Simulation summary

| formula | space group | system | theory | density of states within about 0.4 eV of the Fermi level [states/eV per atom] | energy relative to the unstrained cell [meV/atom] | uniaxial stress, positive in tension [GPa] |
|---|---|---|---|---|---|---|
| ZrTi3N4 | Cmmm | +1% uniaxial strain along [100] | r²SCAN | 0.400 | 1.245 | 4.142 |